carbon adatom on niobium (100); transition-state theory on RPBE with r2SCAN+rVV10's prefactor (remark: the same calculation in r2SCAN+rVV10 missed its lab check on barriers); k_hop per path along the easiest direction (T = 25 °C): 2.3e-18 s⁻¹; k_hop per path along the easiest direction (T = 100 °C): 3.4e-12 s⁻¹; k_hop per path along the easiest direction (T = 250 °C): 3.8e-05 s⁻¹; k_hop per path along the easiest direction (T = 400 °C): 0.31 s⁻¹
Pt/Mo(110) (single adatom, 1.5% biaxial compression); transition-state theory on r2SCAN+rVV10 (remark: not checked against measurements); k_hop per path along the easiest direction (T = 25 °C): 100 s⁻¹; k_hop per path along the easiest direction (T = 100 °C): 10000 s⁻¹; k_hop per path along the easiest direction (T = 250 °C): 2.1e+06 s⁻¹; k_hop per path along the easiest direction (T = 400 °C): 3.9e+07 s⁻¹
Ir/Pt(111) (single adatom, 3% biaxial compression); transition-state theory on RPBE with r2SCAN+rVV10's prefactor (remark: not checked against measurements); k_hop per path along the easiest direction (T = 25 °C): 4.4e+08 s⁻¹; k_hop per path along the easiest direction (T = 100 °C): 2.2e+09 s⁻¹; k_hop per path along the easiest direction (T = 250 °C): 1.4e+10 s⁻¹; k_hop per path along the easiest direction (T = 400 °C): 3.8e+10 s⁻¹
Ge monomer on bare TiC(100); transition-state theory on r2SCAN+rVV10 (remark: this method missed its lab check on barriers; only a scale, as the barrier is under 3 kT); k_hop per path along the easiest direction (T = 400 °C): 1.3e+11 s⁻¹
single Mo adatom on Mg-substituted Ru(0001) (Mg in 1/4 of the top layer); transition-state theory on PBEsol (remark: not checked against measurements; the added element's arrangement is assumed); k_hop per path along the easiest direction (T = 250 °C): 1e-11 s⁻¹
a single In adatom on bare TaC(100); transition-state theory on rev-vdW-DF2 with r2SCAN+rVV10's prefactor (remark: the same calculation in r2SCAN+rVV10 missed its lab check on barriers; only a scale, as the barrier is under 3 kT); k_hop per path along the easiest direction (T = 400 °C): 4.5e+10 s⁻¹
one Hf atom adsorbed on a monolayer of h-BN; transition-state theory on rev-vdW-DF2 with r2SCAN+rVV10's prefactor (remark: the same calculation in r2SCAN+rVV10 missed its lab check on barriers; only a scale, as the barrier is under 3 kT); k_hop per path along the easiest direction (T = 250 °C): 2e+11 s⁻¹; k_hop per path along the easiest direction (T = 400 °C): 3.5e+11 s⁻¹
a single Hf adatom on Rh(110); transition-state theory on r2SCAN+rVV10 with PBEsol's prefactor (remark: this method missed its lab check on barriers; the adatom is metastable, as it's lower once it enters or rearranges the surface; the slab's magnetism may be an artefact); k_hop per path along the easiest direction (T = 25 °C): 8.5e+07 s⁻¹; k_hop per path along the easiest direction (T = 100 °C): 5.8e+08 s⁻¹; k_hop per path along the easiest direction (T = 250 °C): 5.2e+09 s⁻¹; k_hop per path along the easiest direction (T = 400 °C): 1.7e+10 s⁻¹
single W adatom on Ge-substituted Cu(111) (Ge in 1/4 of the top layer); transition-state theory on PBEsol (remark: not checked against measurements; the adatom is metastable, as it's lower once it enters or rearranges the surface; functionals disagree on its spin; the added element's arrangement is assumed; the prefactor is assumed, and may be tenfold off); k_hop per path along the easiest direction (T = 25 °C): 2.9e+11 s⁻¹
a single Mg adatom on monolayer 1T-SnS2; transition-state theory on PBEsol with r2SCAN+rVV10's prefactor (remark: the same calculation in r2SCAN+rVV10 missed its lab check on barriers); k_hop per path along the easiest direction (T = 25 °C): 28 s⁻¹; k_hop per path along the easiest direction (T = 100 °C): 5600 s⁻¹; k_hop per path along the easiest direction (T = 250 °C): 2.3e+06 s⁻¹; k_hop per path along the easiest direction (T = 400 °C): 6.6e+07 s⁻¹
chromium adatom on silver (100); transition-state theory on RPBE with r2SCAN+rVV10's prefactor (remark: the same calculation in r2SCAN+rVV10 missed its lab check on barriers); k_hop per path along the easiest direction (T = 25 °C): 130000 s⁻¹; k_hop per path along the easiest direction (T = 100 °C): 4.1e+06 s⁻¹; k_hop per path along the easiest direction (T = 250 °C): 2.1e+08 s⁻¹; k_hop per path along the easiest direction (T = 400 °C): 1.8e+09 s⁻¹
single Co adatom on Mg-substituted Al(111) (Mg in 1/4 of the top layer); transition-state theory on PBEsol with r2SCAN+rVV10's prefactor (remark: not checked against measurements; the adatom is metastable, as it's lower once it enters or rearranges the surface; functionals disagree on its spin; the added element's arrangement is assumed); k_hop per path along the easiest direction (T = 25 °C): 0.00038 s⁻¹; k_hop per path along the easiest direction (T = 100 °C): 0.64 s⁻¹; k_hop per path along the easiest direction (T = 250 °C): 3100 s⁻¹; k_hop per path along the easiest direction (T = 400 °C): 340000 s⁻¹
Cl monomer on bare MgO(100); transition-state theory on HSE06//r2SCAN+rVV10 with r2SCAN+rVV10's prefactor (remark: the same calculation in r2SCAN+rVV10 missed its lab check on barriers); k_hop per path along the easiest direction (T = 25 °C): 2300 s⁻¹; k_hop per path along the easiest direction (T = 100 °C): 130000 s⁻¹; k_hop per path along the easiest direction (T = 250 °C): 1.4e+07 s⁻¹; k_hop per path along the easiest direction (T = 400 °C): 1.8e+08 s⁻¹
magnesium adatom on tungsten (211); transition-state theory on PBEsol (remark: the same calculation in r2SCAN+rVV10 missed its lab check on barriers); k_hop per path along the easiest direction (T = 25 °C): 1.9e+08 s⁻¹; k_hop per path along the easiest direction (T = 100 °C): 1.3e+09 s⁻¹; k_hop per path along the easiest direction (T = 250 °C): 1.2e+10 s⁻¹; k_hop per path along the easiest direction (T = 400 °C): 4.2e+10 s⁻¹
Ag/Ti(0001) (single adatom, 1.5% biaxial compression); transition-state theory on PBEsol (remark: not checked against measurements; the program warned about an electronic state; only a scale, as the barrier is under 3 kT); k_hop per path along the easiest direction (T = 25 °C): 3.5e+11 s⁻¹; k_hop per path along the easiest direction (T = 100 °C): 4.7e+11 s⁻¹; k_hop per path along the easiest direction (T = 250 °C): 6.6e+11 s⁻¹; k_hop per path along the easiest direction (T = 400 °C): 7.9e+11 s⁻¹
single Pb atom adsorbed on Si(111) with a monolayer of H (one atop each top-layer Si atom); transition-state theory on PBEsol with r2SCAN+rVV10's prefactor (remark: the same calculation in r2SCAN+rVV10 missed its lab check on barriers; it has partly or wholly broken a bond of the surface); k_hop per path along the easiest direction (T = 25 °C): 700 s⁻¹; k_hop per path along the easiest direction (T = 100 °C): 65000 s⁻¹; k_hop per path along the easiest direction (T = 250 °C): 1.1e+07 s⁻¹; k_hop per path along the easiest direction (T = 400 °C): 2e+08 s⁻¹
a single Cr adatom on monolayer MoTe2; transition-state theory on r2SCAN+rVV10 (remark: this method missed its lab check on barriers; the program warned about an electronic state); k_hop per path along the easiest direction (T = 25 °C): 6.1e+08 s⁻¹; k_hop per path along the easiest direction (T = 100 °C): 3.6e+09 s⁻¹; k_hop per path along the easiest direction (T = 250 °C): 2.8e+10 s⁻¹; k_hop per path along the easiest direction (T = 400 °C): 8.7e+10 s⁻¹
a single Ag adatom on Re(0001); transition-state theory on PBEsol with r2SCAN+rVV10's prefactor (remark: the same calculation in r2SCAN+rVV10 missed its lab check on barriers; only a scale, as the barrier is under 3 kT); k_hop per path along the easiest direction (T = 250 °C): 8.7e+10 s⁻¹; k_hop per path along the easiest direction (T = 400 °C): 1.6e+11 s⁻¹
a single Zr adatom on TiN(111), with a full layer of NH in the places of the next N; transition-state theory on RPBE with r2SCAN+rVV10's prefactor (remark: the same calculation in r2SCAN+rVV10 missed its lab check on barriers; the adatom is metastable, as it's lower once it enters or rearranges the surface; it has partly or wholly broken a bond of the surface; an idealized termination); k_hop per path along the easiest direction (T = 25 °C): 1.7e-09 s⁻¹; k_hop per path along the easiest direction (T = 100 °C): 3.6e-05 s⁻¹; k_hop per path along the easiest direction (T = 250 °C): 3.2 s⁻¹; k_hop per path along the easiest direction (T = 400 °C): 1800 s⁻¹
a single V adatom on monolayer MoSe2; transition-state theory on PBEsol with r2SCAN+rVV10's prefactor (remark: the same calculation in r2SCAN+rVV10 missed its lab check on barriers; a closer site of lower spin may have been missed); k_hop per path along the easiest direction (T = 25 °C): 6.7 s⁻¹; k_hop per path along the easiest direction (T = 100 °C): 1800 s⁻¹; k_hop per path along the easiest direction (T = 250 °C): 1.1e+06 s⁻¹; k_hop per path along the easiest direction (T = 400 °C): 3.8e+07 s⁻¹
tin adatom on tantalum (100); transition-state theory on RPBE with r2SCAN+rVV10's prefactor (remark: the same calculation in r2SCAN+rVV10 missed its lab check on barriers); k_hop per path along the easiest direction (T = 25 °C): 3.5e-13 s⁻¹; k_hop per path along the easiest direction (T = 100 °C): 3.7e-08 s⁻¹; k_hop per path along the easiest direction (T = 250 °C): 0.020 s⁻¹; k_hop per path along the easiest direction (T = 400 °C): 30 s⁻¹
isolated manganese adatom on the (111) surface of gold subjected to 1.5% tensile biaxial strain; transition-state theory on RPBE with r2SCAN+rVV10's prefactor (remark: not checked against measurements; only a scale, as the barrier is under 3 kT); k_hop per path along the easiest direction (T = 25 °C): 3.2e+11 s⁻¹; k_hop per path along the easiest direction (T = 100 °C): 4.9e+11 s⁻¹; k_hop per path along the easiest direction (T = 250 °C): 8e+11 s⁻¹; k_hop per path along the easiest direction (T = 400 °C): 1e+12 s⁻¹
indium adatom on palladium (100); transition-state theory on r2SCAN+rVV10 with PBEsol's prefactor (remark: this method missed its lab check on barriers; the slab's magnetism may be an artefact); k_hop per path along the easiest direction (T = 25 °C): 50 s⁻¹; k_hop per path along the easiest direction (T = 100 °C): 7700 s⁻¹; k_hop per path along the easiest direction (T = 250 °C): 2.4e+06 s⁻¹; k_hop per path along the easiest direction (T = 400 °C): 5.7e+07 s⁻¹
chromium adatom on iridium (100); transition-state theory on PBEsol with r2SCAN+rVV10's prefactor (remark: the same calculation in r2SCAN+rVV10 missed its lab check on barriers; functionals disagree on its spin); k_hop per path along the easiest direction (T = 25 °C): 0.0047 s⁻¹; k_hop per path along the easiest direction (T = 100 °C): 4.8 s⁻¹; k_hop per path along the easiest direction (T = 250 °C): 13000 s⁻¹; k_hop per path along the easiest direction (T = 400 °C): 1e+06 s⁻¹